Simulation summary

r²SCAN predicts that BaCuYSe₃ (P2₁/m, No. 11) has a calculated electronic band gap of 0.9 eV.
r2SCAN+rVV10 predicts that Ni₃Se₅O (R3, No. 146) has a formation energy from the elements of -0.4 eV atom⁻¹.
GGA-PBEsol gives AgZr (P-3m1) (remark: doubtful) an avg. Fermi velocity vF of 3.037 10⁵ m/s.
EAM (force field) predicts that FePdPt2 (P4/mmm) has an atomic volume of 14 Å³/atom.
MACE-MPA-0 (machine-learned potential) gives Y₂Pd₂Ge (Immm, No. 71) a frequency of the lowest Γ-point optical mode (negative values denote imaginary frequencies) of 37.30 1/cm.
r2SCAN+SOC predicts that Ta₂WSiC₄ (P3m1, No. 156) (-1.6% (0001) biaxial strain) has an atomic volume of 13 Å³/atom.
GGA-PBEsol gives Sr₂SnSe₃ (P-3m1, No. 164) (remark: without LO-TO splitting) a maximum zone-center phonon frequency (no LO-TO splitting) of 179 1/cm.
HSE06+D3(BJ) predicts that PoCl (C2/m, No. 12) (+2.25% (001) biaxial strain) has an atomic volume of 30 Å³/atom.
MACE-MPA-0 (machine-learned potential) predicts that VNb₂W₃ (P4/mmm, No. 123) has an atomic volume of 16 Å³/atom.
SevenNet-0 (machine-learned potential) gives pyrite-type PtSb₂ (Pa-3, No. 205) ((001) plane strained biaxially by -2.25%, remaining dimensions unchanged) an energy difference ΔE with respect to the unstrained lattice of 18.24 meV/atom and an avg. in-plane stress (+ = tension) of -5.829 GPa.
GGA-PBEsol gives ordered Ta₀.₂₅Nb₀.₇₅ (Cmcm, No. 63) (at the lattice parameters of TaW₃) a bulk resistivity at room temperature of 15 micro-ohm cm.
PET-MAD-S 1.6+D3(BJ) (machine-learned potential) predicts that ordered Sn₀.₂Si₀.₈C (I-4m2, No. 119) has an atomic volume of 11 Å³/atom.